RuIr2Cu2Al4 (space group I-4m2), (100) surface, 6.1 Å film / HSE12s / theoretical band gap 0.00 eV
Ti3Nb2 (space group No. 139) / DFT-HSE06 / theoretical band gap 0.00 eV
Li3YAs2, (10-10) film, about 11 Å thick (on the ordered crystal's own axes) / DFT-PBEsol (remark: doubtful: the gap is so narrow that the bands may be crossed or inverted) / theoretical band gap 0.09 eV
Rb2TiBr4I2 (space group C2/m), (010) surface, 11.2 Å film / N12-SX / theoretical band gap 2.39 eV
Mg6Ir2Rh, thin (0001)-oriented layer, approximately 8 Å thick, indexed in the ordered unit cell, with Hg on the outermost Mg sites / HISS / theoretical band gap 0.00 eV
alpha-TiPt(1 1 0) slab, 4.7 Å thin film / DFT-r2SCAN / theoretical band gap 0.00 eV
Hf2ZrNbN3 (space group No. 160) / DFT-HSE06 / theoretical band gap 0.00 eV
NbNi(1 1 0) slab (space group No. 123), 5.7 Å thin film / HISS+SOC / theoretical band gap 0.00 eV
KGeF3, thin (100)-oriented layer, approximately 14 Å thick, indexed in the ordered unit cell, with Cs on the outermost K sites / DFT-HSE06 / theoretical band gap 4.46 eV
Mn3Ir2Se8 (space group No. 12) / DFT-HSE06 (remark: not the ground state) / theoretical band gap 0.00 eV
WTiO4(0 0 1) slab (space group No. 4), 10.1 Å thin film / PBEsol+DMFT / theoretical band gap 0.41 eV
InAlPSb (space group P3m1), (11-20) surface, 6.3 Å film / DFT-HSE06 / theoretical band gap 1.21 eV
V (space group Im-3m), (0001) surface, 10.6 Å film / HISS / theoretical band gap 0.00 eV; vs experiment: bulk V (Im-3m): band gap 0 eV (a metal, no gap)
dipotassium ditungstate (space group No. 14) / BEEF-vdW / theoretical band gap 2.54 eV
V5Cr3, (110) film, about 8 Å thick / DFT-HSE06 / theoretical band gap 0.00 eV
Cs2LiCrBr6 (space group No. 164) / PBEsol+SOC / theoretical band gap 1.45 eV